{"formula": "SrCaTiMnO₆", "sg": "No. 47", "case": "biaxial ε∥ = +1.5%, (001) plane", "xc": "GGA-PBEsol", "longest distance from Ti to its first shell of neighbours [Å]": 1.941, "strain normal to the (001) plane [%]": -0.964}
{"formula": "hafnium titanium nitride HfTiN₂", "sg": "No. 12", "case": "biaxial ε∥ = +1.5%, (100) plane", "xc": "GGA-PBEsol", "longest distance from Ti to its first shell of neighbours [Å]": 2.274, "strain normal to the (100) plane [%]": -1.121}
{"formula": "ZrTiSi2", "sg": "P21/m", "case": "+0.5% biaxial strain in the (100) plane", "xc": "GGA-PBE", "longest distance from Ti to its first shell of neighbours [Å]": 2.864, "strain normal to the (100) plane [%]": -0.261}
{"formula": "ZrTi3O8", "sg": "Cm", "case": "-3% biaxial strain in the (010) plane", "xc": "GGA-PBEsol", "longest distance from Ti to its first shell of neighbours [Å]": 2.112, "strain normal to the (010) plane [%]": 2.455}